Computed values

Task: estimate the DFT (r2SCAN) result for carbon incorporated on the boron sublattice adjacent to carbon incorporated on the nitrogen sublattice in hexagonal boron nitride (at the measured lattice, charge 0, C2v symmetry, local vibrational mode: the only one, shared by the defect's C and C) (remark: may lie within the host's longitudinal optical band).
Answer: harm. freq. 1587 cm-1

Task: estimate the DFT (r2SCAN) result for the polar orthorhombic Pca21 phase of HfO2 with sulfur on 1.56% of the anion sites (σ = 0, Hf32O63S supercell) (remark: not checked against measurements).
Answer: tr(ε∞)/3 4.80

Q: What does LAK on r2SCAN geometries give for an O atom (bonded to 2 In and 2 Zn at 2.02 to 2.26 Å) in amorphous In-Ga-Zn oxide (In:Ga:Zn = 4:1:1) (defect-free, quenched sample 7) (remark: such values missed their lab check; a learned potential made the glass)?
A: The ¹⁷O quadrupolar coupling constant C_Q is 2.92 MHz.

Q: What does rev-vdW-DF2 give for the band of the bend of CH bonded to two C and Ru (mixed with the C-C stretch of CH bonded to two C and Ru; the 5th highest in wavenumber of 7 such; one mode per cell) at the reacting site after the step RuCp2 → Ru(C5H5)* + C5H5* on Ru(0001) (clean) (A_cell = 1.0 nm²) (remark: such values missed their lab check in r2SCAN+rVV10; the product may have lower forms)?
A: The harm. freq. is 935 cm-1.